| Crystal | Space group | Case | Functional | Remark | Result |
|---|---|---|---|---|---|
| Cs2PdClBr3 | Amm2 | - | GGA-PBEsol | - | ΔE_f -1.4 eV/atom |
| Sr6Ca2N4Se | R3m | -0.8% biaxial strain in the (0001) plane | GGA-PBEsol | - | E_strained − E_unstrained 0.804 meV per atom; average in-plane stress (tensile positive) -0.623 GPa |
| niobium oxide dibromide (NbOBr2) | C2 | - | DD-r²SCANH | - | calculated energy gap 2.3 eV |
| HfZrCo2As2 | P-4m2 | - | GGA-PBEsol | - | elastic stiffness c13 105.1 GPa; elastic stiffness c33 300.0 GPa; elastic stiffness c44 85.47 GPa; polycrystalline Poisson's ratio ν (Hill average) 0.275; longitudinal sound speed in the polycrystalline material 5.566 km/s; transverse elastic wave velocity in the polycrystal 3.101 km/s |
| Hf2Sn2PtS10 | P-3m1 | - | GGA-PBEsol | - | effective mass of electrons 0.51 m_0 |
| HfTeH2 | R-3m | - | optB88-vdW | - | elastic stiffness c44 8.56 GPa; polycrystalline Poisson's ratio ν (Hill average) 0.266 |
| Na4H2O2BrCl | Pm | - | SevenNet-l3i5 (machine-learned potential) | - | G_H 9.22 GPa; Young's modulus (Voigt–Reuss–Hill average) 24.53 GPa; maximum phonon frequency at Γ (simulation cell) 3713 1/cm; ΔE_mix vs. P21/m Na2HOCl and P21/m Na2HOBr 2.359 meV per atom; polycrystalline Poisson's ratio ν (Hill average) 0.331; longitudinal sound speed in the polycrystalline material 3.914 km/s |
| Ga4BAs5 | I-4m2 | -1% uniaxial strain along [100] | GFN1-xTB (tight binding) | without LO-TO splitting | highest phonon wavenumber at q = 0 (without LO–TO splitting) 514 1/cm |
| Mn3Zn2Al | Cmmm | - | PET-OMat-S (machine-learned potential) | without LO-TO splitting | highest phonon wavenumber at q = 0 (without LO–TO splitting) 304 1/cm |
| CrAlSe3 | Cmc21 | - | r²SCAN | - | hole effective mass m_h* harmonically averaged over directions 0.725 m_0; highest spin moment of any atom 3.056 μB |
| HfPd2 | P6/mmm | - | N12 | without LO-TO splitting | highest phonon wavenumber at q = 0 (without LO–TO splitting) 219 1/cm |
| Mo2TiS5Se | Cm | - | vdW-DF-cx | doubtful: it includes the strain energy of another functional's geometry | ΔE_f -1.1 eV/atom |